Y2O2Te (space group I4/mmm) was studied in r²SCAN+rVV10, where its magnetic moment equals 0.00 μB per atom.